{"compound": "Cl replacing Si at the coincidence heterointerface of the tetragonal polymorph of MoSi2, (110) face, and the N-terminated (111) face of TiN", "system": "A = 0.71 nm² per solute, coincidence lattice of 4:9 surface meshes, azimuthal rotation 0.1°, TiN strained by 0.9% and 0.6%", "method": "RPBE", "remark": "the same calculation in r2SCAN missed its lab check; an idealized interface, with no sites tried inside the TiN; the fracture surfaces are metastable", "Rice-Wang embrittlement energy per solute atom, signed negative for embrittlers and positive for cohesion enhancers, solute ending up on the TiN fracture surface [eV]": -1.24}
{"compound": "3C-SiC", "space_group": "F-43m", "system": "Cd on C's site, with the pure elements as reservoirs", "method": "rev-vdW-DF2 with HSE06 band edges", "remark": "a lower state may be missing; not converged with the cell's size; not checked against measurements", "ΔHf (EF = E_VBM + Eg/2) [eV]": 8.18, "most stable charge state with the Fermi level at midgap [e]": 2}